| Compound | Theory | Remark | Energy required to break the bond at T = 0 K [eV] |
|---|---|---|---|
| TaO₂ + Br channel of gas-phase TaO₂Br dissociation | B2GP-PLYP-D3(BJ)//ωB97X-D3(BJ) | not checked against measurements | 3.97 |